Compound & Symmetry & System & Functional & Result \\
\hline
tetragonal AgZn$_2$Au & P4/mmm & - & TM & calculated band gap E$_g$ 0.0 eV \\
trigonal Sn$_4$CuAuNi$_2$ & P-31m & - & PET-OMat-S (machine-learned potential) & ΔH$_f$ -0.2 eV/atom \\
UCuSn & P63/mmc & +2% biaxial strain in the (0001) plane & HSE & total magnetic moment per atom 1.0 μB per atom \\
tetragonal GaCdAg$_6$ & P4/mmm & - & r2SCAN+SOC & N(E) within ~0.2 eV of E$_F$ 0.305 states/eV per atom \\